Simulation summary

According to r²SCAN, Eu-151 Moessbauer spectrometry of monoclinic EuVSi₂O₇ in C2, no. 5 has an isomer shift (IS) at the Eu site relative to EuF₃ of -3.6 mm/s.
At the r²SCAN level, Eu-151 Moessbauer spectrometry of monoclinic K₂EuSi₄O₁₀F in P2₁/m, no. 11 shows an isomer shift (IS) at the Eu site relative to EuF₃ of 2.1 mm/s.
According to r²SCAN, Eu-151 Moessbauer spectrometry of orthorhombic EuNi₂P₄ in Fddd, no. 70 has an isomer shift (IS) at the Eu site relative to EuF₃ of -10.4 mm/s, an e²qQ for Eu of 8.21 mm/s, a zz component of the Eu electric-field-gradient tensor in its principal axis system of 6.53 ×10²¹ V/m² and an EFG asymmetry parameter η at the Eu site of 0.77.
According to r²SCAN, the 151Eu Mössbauer spectrum of EuCrO4 in I41/amd has an isomer shift (IS) at the Eu site relative to EuF₃ of -6.2 mm/s.
According to r²SCAN+rVV10, Eu-151 Moessbauer spectrometry of orthorhombic EuYbInS₄ in Pnma, no. 62 has an isomer shift (IS) at the Eu site relative to EuF₃ of -6.8 mm/s, an e²qQ for Eu of 2.47 mm/s, a zz component of the Eu electric-field-gradient tensor in its principal axis system of 1.96 ×10²¹ V/m² and an EFG asymmetry parameter η at the Eu site of 0.54.
According to r²SCAN+rVV10, Eu-151 Moessbauer spectrometry of cubic Eu₄Bi₃ in I4̄3d, no. 220 has an isomer shift (IS) at the Eu site relative to EuF₃ of -9.1 mm/s, an e²qQ for Eu of -4.37 mm/s and a zz component of the Eu electric-field-gradient tensor in its principal axis system of -3.47 ×10²¹ V/m².
At the r²SCAN+rVV10 level, Eu-151 Moessbauer spectrometry of cubic K₆EuI₈ in Fm3̄m, no. 225 shows an isomer shift (IS) at the Eu site relative to EuF₃ of -13.7 mm/s and an e²qQ for Eu of 0.00 mm/s.
At the r²SCAN level, Eu-151 Moessbauer spectrometry of C14 Laves phase EuMg₂ shows an isomer shift (IS) at the Eu site relative to EuF₃ of -7.5 mm/s, an e²qQ for Eu of 2.95 mm/s, a zz component of the Eu electric-field-gradient tensor in its principal axis system of 2.34 ×10²¹ V/m² and an EFG asymmetry parameter η at the Eu site of 0.45.
According to r²SCAN+rVV10, the 151Eu Mössbauer spectrum of Na5EuTaAs4 in Cc has an isomer shift (IS) at the Eu site relative to EuF₃ of -9.8 mm/s, an e²qQ for Eu of -11.50 mm/s, a zz component of the Eu electric-field-gradient tensor in its principal axis system of -9.15 ×10²¹ V/m² and an EFG asymmetry parameter η at the Eu site of 0.32.
At the r²SCAN+rVV10 level, Eu-151 Moessbauer spectrometry of monoclinic EuMnI₄ in P2/m, no. 10 shows an isomer shift (IS) at the Eu site relative to EuF₃ of -12.5 mm/s, an e²qQ for Eu of -5.62 mm/s, a zz component of the Eu electric-field-gradient tensor in its principal axis system of -4.47 ×10²¹ V/m² and an EFG asymmetry parameter η at the Eu site of 0.11.
At the r²SCAN level, Eu-151 Moessbauer spectrometry of monoclinic EuPO₄ (europium(III) phosphate) in P2₁/c, no. 14 shows an isomer shift (IS) at the Eu site relative to EuF₃ of 0.4 mm/s.
At the r²SCAN level, the 151Eu Mössbauer spectrum of EuAl2S4 in Cccm shows an isomer shift (IS) at the Eu site relative to EuF₃ of -14.1 mm/s, an e²qQ for Eu of 9.44 mm/s, a zz component of the Eu electric-field-gradient tensor in its principal axis system of 7.51 ×10²¹ V/m² and an EFG asymmetry parameter η at the Eu site of 0.40.
At the r²SCAN+rVV10 level, Eu-151 Moessbauer spectrometry of rhombohedral Na₃EuBr₆ in R3, no. 146 shows an isomer shift (IS) at the Eu site relative to EuF₃ of -1.5 mm/s.
According to r²SCAN, the 151Eu Mössbauer spectrum of EuZnIO6 in P312 has an isomer shift (IS) at the Eu site relative to EuF₃ of 0.5 mm/s.
At the r²SCAN level, the 151Eu Mössbauer spectrum of Ba2EuPaO6 in P21/c shows an isomer shift (IS) at the Eu site relative to EuF₃ of 2.1 mm/s.
At the r²SCAN+rVV10 level, the 151Eu Mössbauer spectrum of C18H18Eu2N2O22 in P-1 shows an isomer shift (IS) at the Eu site relative to EuF₃ of 0.9 mm/s.
According to r²SCAN, Eu-151 Moessbauer spectrometry of orthorhombic Eu₂Ir₂GeC in Immm, no. 71 has an isomer shift (IS) at the Eu site relative to EuF₃ of -8.1 mm/s, an e²qQ for Eu of -13.35 mm/s, a zz component of the Eu electric-field-gradient tensor in its principal axis system of -10.6 ×10²¹ V/m² and an EFG asymmetry parameter η at the Eu site of 0.60.
According to r²SCAN+rVV10, Eu-151 Moessbauer spectrometry of rhombohedral EuNb₆Cl₁₈ in R3̄, no. 148 has an isomer shift (IS) at the Eu site relative to EuF₃ of -7.6 mm/s.
According to r²SCAN, Eu-151 Moessbauer spectrometry of tetragonal Cs₂EuP₄O₁₂ in I4̄, no. 82 has an isomer shift (IS) at the Eu site relative to EuF₃ of -15.7 mm/s, an e²qQ for Eu of -7.00 mm/s, a zz component of the Eu electric-field-gradient tensor in its principal axis system of -5.57 ×10²¹ V/m² and an EFG asymmetry parameter η at the Eu site of 0.00.
At the r²SCAN level, Eu-151 Moessbauer spectrometry of tetragonal EuRhAl₄Si₂ in P4/mmm, no. 123 shows an isomer shift (IS) at the Eu site relative to EuF₃ of -9.8 mm/s, an e²qQ for Eu of 6.76 mm/s, a zz component of the Eu electric-field-gradient tensor in its principal axis system of 5.38 ×10²¹ V/m² and an EFG asymmetry parameter η at the Eu site of 0.00.
At the r²SCAN level, Eu-151 Moessbauer spectrometry of rock-salt europium(II) oxide shows an isomer shift (IS) at the Eu site relative to EuF₃ of -9.5 mm/s and an e²qQ for Eu of 0.00 mm/s.
According to r²SCAN, Eu-151 Moessbauer spectrometry of monoclinic BaEu₂F₈ in C2/m, no. 12 has an isomer shift (IS) at the Eu site relative to EuF₃ of 2.0 mm/s.
At the r²SCAN level, Eu-151 Moessbauer spectrometry of PbFCl-type europium(III) oxychloride shows an isomer shift (IS) at the Eu site relative to EuF₃ of 0.6 mm/s.
At the r²SCAN level, the 151Eu Mössbauer spectrum of Eu2ScMoO6 in P21/c shows an isomer shift (IS) at the Eu site relative to EuF₃ of -7.4 mm/s.